Computed values

1. wurtzite aluminum nitride (space group P6_3mc, hexagonal), Sb-on-N substitution, charge +3, spin 3/2, about C3v symmetry, nucleus: Sb with 4 Al at 2.54 to 2.55 Å, part of the defect and with the most spin: r²SCAN on HSE06 geometries (remark: the ground state is unsure; the isotropic part lacks core polarization; in a test radical the isotropic part was over 25% off the all-electron value) isotropic ¹²¹Sb hyperfine coupling constant -175 MHz, axial component (A∥ − A_iso)/2 of the antimony-121 hyperfine tensor -9.07 MHz
2. rutile SnO2 (space group P42/mnm), Sb on Sn's site next to Zn on Sn's site, charge +1, spin 1, about C1 symmetry, nucleus: Sb with 6 O at 1.94 to 2.03 Å, part of the defect, 4.97 Å from the atom with the most spin: HSE06 (remark: the isotropic part lacks core polarization) isotropic ¹²¹Sb hyperfine coupling constant -3.16 MHz, axial component (A∥ − A_iso)/2 of the antimony-121 hyperfine tensor 0.19 MHz